Calculated properties

[PBE] trigonal CsTlSnF₆ [P3m1] (remark: doubtful): electron effective mass = 1.53 m0
[rev-vdW-DF2] monoclinic HfZrSn₂S₈ [Pm]: electron effective mass = 0.75 m0
[GLLB-SC] monoclinic W₃S₅Se [Cm], two-dimensional crystal, 1-layer slab: electron effective mass = 0.31 m0
[PBE] InGaSTe [C2]: electron effective mass = 0.53 m0
[PBE+D3] 1T-stannic selenide [P3̄m1], two-dimensional crystal, 4 monolayers: electron effective mass = 0.34 m0
[revPBE] monoclinic Sc₂Zn₂AlInO₈ [Cm]: electron effective mass = 0.30 m0
[PBEsol] monoclinic Pb₂Bi₂Fe₂ZrTiO₁₂ [C2] (remark: not the ground state): electron effective mass = 1.43 m0
[WC] orthorhombic Sc₄AlGaN₆ [Cmmm] (remark: doubtful: the gap is so narrow that the bands may be inverted): electron effective mass = 0.21 m0
[PBEsol] B₆C₃Se₂S, two-dimensional crystal: electron effective mass = 0.47 m0
[PBEsol] rhombohedral HfSiC₂ [R3m] (remark: doubtful): electron effective mass = 0.43 m0
[BLYP+D3] triclinic Cd₁₂S₁₀TeSe [P1]: electron effective mass = 0.11 m0
[PBEsol] triclinic Al₅InGa₂P₆As₂ [P1] (remark: doubtful): electron effective mass = 0.26 m0
[optB88-vdW] hexagonal ordered AlSe₀.₅S₀.₅ [P6₃mc], two-dimensional crystal, 3 monolayers: electron effective mass = 0.50 m0
[PBEsol] Sc2AlGaO6 [Cm]: electron effective mass = 0.53 m0
[PBE] monoclinic In₂Al₂P₃As [Cm]: electron effective mass = 0.10 m0
[PBEsol] monoclinic In₃Al₂GaSb₆ [C2] (remark: doubtful: the gap is so narrow that the bands may be inverted): electron effective mass = 0.02 m0
[PBE] monoclinic InAl₂GaO₆ [Cm]: electron effective mass = 0.31 m0
[GFN1-xTB (tight binding)] monoclinic Mo₄S₅TeSe₂ [Pm] (remark: doubtful: it relaxed to a cell whose proportions differ from the given one's by over 8%): electron effective mass = 0.93 m0
[PBEsol] HfPtS4 [P2/m], sheet, 2 layers (remark: doubtful: the cells may differ in a second way, such as a distortion that only some of them made, so their differences needn't come from the stated change): electron effective mass = 0.42 m0
[PBE+D3(BJ)] 3R-molybdenum(IV) selenide [R3m], two-dimensional crystal, 4 monolayers: electron effective mass = 0.65 m0
[LDA+U] LuAsO4 [I41/amd]: electron effective mass = 0.41 m0
[LDA] rhombohedral SnSb₂Se₂Te₂ [R3m], two-dimensional crystal, 1-layer slab: electron effective mass = 0.11 m0
[GLLB-SC] monoclinic ordered Mg₀.₅Zn₀.₅Br₂ [C2/m] (remark: doubtful): electron effective mass = 0.72 m0
[PBEsol] CsKAg2O2 [Immm]: electron effective mass = 0.50 m0
[r2SCAN] Sc3Al2N5 [C2/m]: electron effective mass = 0.36 m0
[PBE+D3(BJ)] monoclinic SbPO₄ (antimony orthophosphate) [P2₁/m] (remark: doubtful): electron effective mass = 1.78 m0
[PBEsol] tetragonal ordered Mg₀.₈Zn₀.₂O [I4/m]: electron effective mass = 0.32 m0
[vdW-DF-C09] In2Te5 [I4/m]: electron effective mass = 0.33 m0
[LDA] Cs4Sb3AsP2 [Cm]: electron effective mass = 0.61 m0
[LDA] orthorhombic ordered WS₁.₅Se₀.₅ [Pmn2₁] (remark: doubtful): electron effective mass = 0.47 m0
[PBE] monoclinic Cs₂LiSbI₄Br₂ [Pm]: electron effective mass = 0.20 m0
[r2SCAN] trigonal ZrAsBr [P3m1], two-dimensional crystal, 3 monolayers: electron effective mass = 1.49 m0